First-principles data

Formula & Symmetry & System & Theory & Tensile surface stress τ averaged over in-plane directions [N/m] \\
\hline
G-phase Ti$_{6}$Co$_{7}$Al$_{16}$(100) surface & - & outermost layer half a plane of Co, subsurface Ti & r2SCAN & -0.1 \\
rammelsbergite (NiAs2) & Pnnm & (010) surface, ending in As over Ni & r2SCAN & 0.7 \\
barium platinum titanium oxide Ba$_{4}$PtTi$_{2}$O$_{10}$ & Cmce, #64 & (010) slab, outermost layer BaO, subsurface Ti & r2SCAN & 1.1 \\
Ti$_{2}$InC MAX phase(10$\bar{1}$0) surface & - & outermost layer In (out of Ti$_{2}$In), subsurface 2 Ti (out of Ti$_{2}$In) and 2 C & r2SCAN & 1.6 \\